DFT results

Q: What does r2SCAN+D4 give for SbTe5SI3 in P21/m?
A: The crystallographic density Dx is 5.25 g/cm^3 and the DOS at EF is 0.254 per eV per atom.

Task: estimate the DFT (PBE) result for orthorhombic LaRhSb in Pnma, #62.
Answer: heat of formation -0.99 eV per atom